DFT results

At the RPBE level, a (114)-oriented surface of ZrAl3-type Pd3In (remark: on (114), next to Pd) shows a ΔE‡(H2S* dissociation, RPBE) of 0.19 eV, a H2S dissociation TS energy (RPBE) of -0.118 eV and an E_ads(dissociated H2S, adjacent fragments, RPBE) of -0.66 eV.